r2SCAN+SOC gives the (0 1 0) NbMo5 surface (space group C2/m) (6.7 Å film) a work function φ of 4.69 eV.

PBEsol predicts that Cd3Mg3Se5Te (space group Cm) (remark: doubtful) has a hole effective mass (harmonic mean over directions) of 0.334 mₑ.

PBEsol gives a slab model of the (111) surface of Cu2P (about 12 Å thick, with Pd for the outermost Cu) an average DOS within approximately ±0.2 eV of the Fermi level of 0.530 states/eV per atom.

PBEsol gives a neutral H interstitial in Zr6AuBi2 (space group P31m) (27-atom cell) an average DOS within approximately ±0.4 eV of the Fermi level of 0.691 states/eV per atom.

r2SCAN+SOC predicts that Hg on the Al site (next to 4 As) in Ga2Al4N3As3 (space group P3m1) (1 in 12) has an average DOS within approximately ±0.4 eV of the Fermi level of 0.110 states/eV per atom.

r2SCAN+D3(BJ) gives In5Ga3TeSe7 (space group P3m1) an a-axis length of 3.953 Å and a lattice parameter c of 33.59 Å.

rVV10 predicts that a two-dimensional crystal of NbPo2H (space group R3m) (1 layer) has an ionization potential of 4.49 eV.

r2SCAN gives the (100) surface of Pt3Au2Cu4 (space group C2/m) (12.0 Å film) a specific surface energy of 1.73 J/m^2.

r2SCAN+rVV10 predicts that a two-dimensional crystal of Sr2SnI6 (space group C2/m) (1 layer) has a hole effective mass (harmonic mean over directions) of 1.283 mₑ.

r2SCAN gives the (1 1 0) ordered Mg0.5Cd0.5S0.5Se0.5 surface (space group P4/mmm) (10.9 Å film) a calculated lowest direct bandgap of 1.384 eV.

HSE06 gives Na2CN2 (space group C2/m) a calculated energy band gap of 4.23 eV.

HSE06 predicts that a neutral missing Mg atom in MgLaGa2Al (space group I-4m2) (25-atom cell, from the pure elements) (remark: doubtful: it includes the strain energy of another functional's geometry) has a formation energy of 0.85 eV.